DFT results

Calculations on a substitutional gold impurity at the palladium site (next to 3 Ca and 6 In) in CaPdIn (#157) (site fraction 1/9) with HSE06 yield a substitution energy of 0.51 eV.
With r2SCAN+D3(BJ), we obtain for a substitutional selenium impurity at the sulfur site (next to 1 Cd and 3 Mo) in Chevrel-type Mo6CdS8 (site fraction 1/16) a substitution energy of 0.67 eV.
With SevenNet-0 (machine-learned potential), we obtain for Sc substituting for Ir in Mo3Ir (Pm-3n) (1 in 8) a substitution energy of 0.51 eV.
With r2SCAN+SOC, we obtain for a substitutional arsenic impurity at the nitrogen site in Sc3InN2 (#194) (site fraction 1/12) a substitution energy of 3.24 eV.
Calculations on a substitutional titanium impurity at the aluminum site in Pt3Al (#140) (site fraction 1/8) with r2SCAN+D3(BJ)-ATM yield a substitution energy of -0.84 eV.
Calculations on a substitutional rhenium impurity at the manganese site in L12 Mn3Ge (site fraction 1/24) with SevenNet-l3i5 (machine-learned potential) yield a substitution energy of -0.11 eV.
Calculations on a substitutional lithium impurity at the palladium site (4-fold site) in Ba2YPd3Sb4 (#21) (site fraction 1/9) with HSE06 (remark: doubtful: it includes the strain energy of another functional's geometry) yield a substitution energy of -0.03 eV.
With r2SCAN, we obtain for a substitutional magnesium impurity at the indium site (site 2 of 2) in In3Te4 (#166) (site fraction 1/12) (remark: doubtful: it includes the strain energy of another functional's geometry) a substitution energy of -0.86 eV.
Calculations on a substitutional phosphorus impurity at the nitrogen site in VTi3C3N (#160) (site fraction 1/4) with PBEsol yield a substitution energy of 3.64 eV.
Calculations on a substitutional silver impurity at the arsenic site in Cu3AsSe4 (#121) (site fraction 1/4) with HSE06 (remark: doubtful: it includes the strain energy of another functional's geometry) yield a substitution energy of 1.87 eV.
With optPBE-vdW, we obtain for S substituting for O (site 3 of 5) in BaTiO3 (C2221) (1 in 18) (remark: doubtful: it includes the strain energy of another functional's geometry) a substitution energy of 3.46 eV.
With r2SCAN+D3(BJ)-ATM, we obtain for a substitutional magnesium impurity at the copper site in Ca2CuO3 (#71) (site fraction 1/5) a substitution energy of -2.74 eV.